| crystal | system | method | remark | result |
|---|---|---|---|---|
| otherwise hydrogen-covered silicon (110) surface | reaction SiH3CH3(g) → SiH2CH3* + H* (dissociative adsorption; SiH2CH3 goes to the Ge atom and H to the Si atom) at two bonded surface atoms (bare Si and bare Ge), 1.25 nm² slab cell | transition-state theory on rev-vdW-DF2//r2SCAN+rVV10 | r2SCAN+rVV10 missed its lab check on barriers | log10[k(800 °C)/s⁻¹], starting from the adsorbed state 10.0; log10[k(1000 °C)/s⁻¹], starting from the adsorbed state 10.4 |
| α-cristobalite SiO₂(101) surface with a single-silanol density of 4.9 nm⁻² | reaction O-HfCl3* + HCOOH → O-HfCl2(O2CH)* + HCl (co-reactant's ligand exchange; following O-H* + HfCl4 → O-HfCl3* + HCl; the grafted Hf is bonded to one O and one OH of the surface), 1.63 nm² slab cell | transition-state theory on RPBE//r2SCAN+rVV10 | r2SCAN+rVV10 missed its lab check on barriers; the products lie above the transition state; the saddle may be that of another motion | log10[k(300 °C)/s⁻¹], starting from the adsorbed state 8.3; log10[k(400 °C)/s⁻¹], starting from the adsorbed state 9.1 |
| dimerized silicon (100)-(2×1) whose dimers each carry one hydrogen atom and one OH group, the latter always on the same side of the row | reaction O-H* + SiCl4 → O-SiCl3* + HCl (first ligand exchange), periodic cell with a 1.18 nm² cross section | transition-state theory on HSE06-D3(BJ)//r2SCAN+rVV10 with a ωB97M-V cluster correction | r2SCAN+rVV10 missed its lab check on barriers | base-10 log of the elementary-step rate constant, in s⁻¹, from the adsorbed initial state at 300 °C 6.7; base-10 log of the elementary-step rate constant, in s⁻¹, from the adsorbed initial state at 400 °C 7.4 |
| β-Si₃N₄(0001) surface with 6.0 NH₂/nm² and 6.0 NH/nm² | reaction N-H* + N-SiH3* → (N)2SiH2* + H2 (later ligand exchange; following N-H* + SiH3(NiPr2) → N-SiH3* + HNiPr2; the grafted Si is bonded to one NH of the surface), 1.50 nm² slab cell | transition-state theory on ωB97M-V//r2SCAN+rVV10 | r2SCAN+rVV10 missed its lab check on barriers | base-10 logarithm of the barrier-crossing rate constant in s⁻¹ at 100 °C -19.0; base-10 logarithm of the barrier-crossing rate constant in s⁻¹ at 200 °C -12.6; base-10 logarithm of the barrier-crossing rate constant in s⁻¹ at 300 °C -8.4; base-10 logarithm of the barrier-crossing rate constant in s⁻¹ at 400 °C -5.5 |